Compound, Space group, System, Method, Magnetization M [μB/atom]
Co-Pt-Pd compound CoPt2Pd, P4/mmm, parallel spins, DFT-PBEsol, 0.72